formula; symmetry; functional; rigidity modulus [GPa]; Young modulus [GPa]
rock salt lanthanum monoantimonide; -; DFT (r2SCAN); 33; 82
NbReSi; Ima2; DFT (r2SCAN); 114; 299
ScCoSn; Pnma; DFT (r2SCAN); 52; 130
HgAgLu2; Fm-3m, no. 225; DFT (PBEsol); 30; 80
Al3Pd2La; P6/mmm, no. 191; DFT (r2SCAN); 57; 146
MgAg6Sn; Pmm2; DFT (r2SCAN); 20; 56
VMg2O3; P-3m1, no. 164; r2SCAN+U; 125; 303
Sn3NaK3Se8; P4/nbm, no. 125; r2SCAN+rVV10; 11; 27
Al4La2O9; Pbam, no. 55; DFT (r2SCAN); 75; 190
CoZrP; Pnma, no. 62; DFT (r2SCAN); 124; 309
CaNdYBeO5; Pna21; DFT (r2SCAN); 87; 220
α-Mg2V2O7; P21/c; r2SCAN+rVV10; 58; 146